Computed values

[DFT (PBEsol)] CuInSnO4 [#74], neutral missing In atom (V_In), 28-atom cell: DOS within ~0.4 eV of E_F = 0.306 states/eV per atom, spin polarisation in the vicinity of the Fermi level = -58.75 %, total magnetization of the cell = 3.072 Bohr magnetons, max. atomic spin moment m_s = 0.500 Bohr magnetons
[DFT (r2SCAN)] CdZn3S3Te [#156], As on the Te site (As_Te), 1 in 4 (remark: doubtful: the moment doesn't fit the electron count, so bands are partly filled on this k-mesh): total magnetization of the cell = 0.561 Bohr magnetons, max. atomic spin moment m_s = 0.114 Bohr magnetons
[rev-vdW-DF2] rhombohedral SbI3, freestanding sheet, 1 layer: calculated minimum vertical band gap = 2.304 eV [lab value: bulk SbI3 (R-3): band gap 2.2 eV]
[HSE06@PBE] HfSnS4 [#164], neutral missing S atom (V_S) (next to 3 Sn), 24-atom cell: calculated widest band gap in the vicinity of the Fermi level = 1.286 eV, calculated energy separation between the highest filled and lowest empty states = 1.286 eV